Calculated properties

According to r2SCAN+U, MoB2O6 (space group No. 5) has a volume of 10.8 Å³/atom.
At the DFT-r2SCAN level, tungsten diarsenide (WAs2) (space group No. 12) shows a volume of 17.0 Å³/atom.